{"compound": "YGeSbO₆", "space_group": "R3", "method": "DFT-HSE06", "magnetic moment [μB per atom]": 0.00}
{"compound": "rubidium astatide", "space_group": "Fm3̄m", "method": "r²SCAN+rVV10", "static dielectric constant": 4.8}